First-principles data

transition-state theory on r2SCAN+rVV10 run on hydroxylated m-ZrO2(-111) with 4.5 bridging OH/nm², reaction O-H* + Mo(C6H6)2 → O-Mo(C6H6)(C6H6·H)*, 10 Pa gas pressure, 1.33 nm² cell (remark: this method missed its lab check on sticking probabilities; a lower path may exist; from a constrained structure, not a true saddle; with estimated vibrations) finished: log10 A (s⁻¹), reaction from the adsorbed state, 250 °C = 12.2, log10(k/s⁻¹) from the adsorbed state at 250 °C = -15.4
transition-state theory on r2SCAN+rVV10 run on amorphous Si3N4 surface with 4.3 NH2 nm⁻² and 4.3 NH nm⁻², reaction [CHO2]* + Ru(EtCp)2 → EtCp* + [CHO2]Ru(EtCp) (Ru(EtCp)2 = bis(ethylcyclopentadienyl)ruthenium) at a full inhibitor layer of HCOOH (bound by HCOOH + NH2* → CHO2* + NH3; 4.3 per nm²), 10 Pa gas pressure, 1.16 nm² cell (remark: not checked against measurements; a higher saddle may lie on the way; from a constrained structure, not a true saddle; its edge-sharing tetrahedra may be unusually reactive; one patch of a glass that a learned potential made; the slab has a lower form; with estimated vibrations) finished: log10 A (s⁻¹), reaction from the adsorbed state, 250 °C = 12.9, log10(k/s⁻¹) from the adsorbed state at 250 °C = -27.5
transition-state theory on r2SCAN+rVV10 run on amorphous Ta2O5 with 4.7 OH/nm², reaction Hacac → acac* + H* (by O-H scission; Hacac = acetylacetone (enol)), 10 Pa gas pressure, 1.27 nm² cell (remark: this method missed its lab check on sticking probabilities; one patch of a glass that a learned potential made; the slab has a lower form; with estimated vibrations) finished: log10 A (s⁻¹), reaction from the adsorbed state, 250 °C = 12.7, log10(k/s⁻¹) from the adsorbed state at 250 °C = 11.1
transition-state theory on r2SCAN+rVV10 run on bare (100) face of TiN, reaction Et2S → C4H9S* + H* (by C-H scission, on the surface's metal atoms; Et2S = diethyl sulfide), 10 Pa gas pressure, 1.16 nm² cell (remark: this method missed its lab check on sticking probabilities; with estimated vibrations) finished: log10 A (s⁻¹), reaction from the adsorbed state, 250 °C = 14.3, log10(k/s⁻¹) from the adsorbed state at 250 °C = -0.4